{"formula": "F6Li2Sn", "sg": "P-31m", "xc": "PBEsol", "density [g/cm^3]": 4.221, "average nearest-neighbor distance [Å]": 1.997, "cell length a [Å]": 4.954, "unit-cell parameter c [Å]": 4.564, "mean Sn-site bond distance (CN = 6) [Å]": 1.994, "expt.": "a = 4.95, c = 4.56 Å (α, Li2ZrF6 type, low-temperature phase)"}
{"formula": "Al3N6Sc2Y", "sg": "Amm2", "xc": "r2SCAN", "volume [A^3/atom]": 10.7}
{"formula": "WO3", "sg": "Cmcm", "case": "-3% uniaxial strain along [100]", "xc": "HSE06@PBE", "calculated band gap E_g [eV]": 3.00, "expt.": "unstrained WO3 (phase not stated): band gap 2.8 eV (orthorhombic)"}
{"formula": "SiPCl", "sg": "P1", "case": "-0.8% uniaxial strain along [001]", "xc": "PBE+D3(BJ)", "remark": "doubtful: it relaxed to a cell whose proportions differ from the given one's by over 8%", "calculated band gap E_g [eV]": 0.66}
{"formula": "AsBPSb", "sg": "R3m", "xc": "PET-MAD-S 1.6 (machine-learned potential)", "isotropic shear modulus μ (Hill approximation) [GPa]": 26.63, "VRH-averaged elastic modulus E [GPa]": 69.54, "elastic stiffness constant C11 [GPa]": 183.6, "elastic stiffness constant C12 [GPa]": 69.66, "elastic stiffness constant C13 [GPa]": 6.37, "elastic stiffness constant C33 [GPa]": 78.46}
{"formula": "S2Se2SnV", "sg": "P3m1", "xc": "LDA", "D(E) averaged from about 0.2 eV below to about 0.2 eV above E_F [states/eV per atom]": 0.410, "degree of spin polarisation around E_F [%]": 65.26, "maximum spin magnetic moment on a single atom [μB]": 1.080}
{"formula": "AlCl6Cs2Na", "sg": "Fm-3m", "xc": "optB88-vdW", "volume [A^3/atom]": 27.0}
{"formula": "C6Mo5W", "sg": "Amm2", "case": "-1.5% uniaxial strain parallel to [001]", "xc": "MACE-MPA-0 (machine-learned potential)", "volume [A^3/atom]": 10.2}